According to DFT (LDA), ullmannite NiSbS (001) (11.7 Å film) has a density of states within about 0.2 eV of the Fermi level of 0.475 states/eV per atom.

According to DFT (r2SCAN), Pb₄SrSeS₄ [No. 44] has a hole mass (harmonic mean over directions) of 0.237 m_e and an energy of mixing from SrPb4Se5 and SrPb4S5 in the Immm structure of -0.203 meV/atom.

At the DFT (LDA) level, a Pb-for-Al substitution (site 1 of 2) in Al₃GaIn₂Sb₆ [No. 1] (1 in 9) (remark: doubtful: it includes the strain energy of another functional's geometry) shows a substitution energy of 1.1 eV.

According to DFT (r2SCAN), a free-standing 2D crystal of CoSb₂O₃Br₂ [No. 2] (2 layers) (remark: not the ground state) has a hole mass (harmonic mean over directions) of 1.448 m_e and a largest spin moment on one atom of 2.546 μB.

According to DFT (r2SCAN), a (110)-cut slab of Yb₂Si₂O₇ (about 11 Å thick) (remark: 4f levels left out) has an ionization potential of 6.8 eV.

According to DFT (PBEsol), AlRh₅ (110) [No. 123] (7.7 Å film) has a density of states within about 0.2 eV of the Fermi level of 1.522 states/eV per atom.

At the DFT (PBEsol) level, a neutral C monovacancy (site 1 of 2) in Zr₈C₃N₂ [No. 12] (26-atom cell) shows a density of states within about 0.4 eV of the Fermi level of 0.510 states/eV per atom.

At the DFT (r2SCAN) level, a S-for-O substitution (6-fold site) in MgBaO₂ [No. 129] (1 in 16) shows a lattice constant a of 3.970 Å, a lattice constant c of 7.978 Å, a mean distance from the doped site to its nearest neighbour of 2.395 Å and a change in volume per atom of 4.104 %.

According to hybrid DFT (HSE06), a Cl-for-S substitution in a sheet of Zr₂HfS₃Se₃ (1 in 12) has a calculated widest gap near the Fermi level of 1.433 eV and a calculated gap between filled and empty levels of 0.000 eV.

At the r²SCAN+rVV10 level, Pt₃Se₄ [No. 166] shows a lattice constant a of 3.741 Å and a lattice constant c of 34.62 Å.

According to r²SCAN+SOC, InRhZrMg (110) [No. 216] (7.0 Å film) has a surface energy of 1.4 J/m².

According to r²SCAN+D3(BJ), the (100) surface of KLi2F3 [I4/mmm] (7.5 Å film) has a surface energy of 0.7 J/m².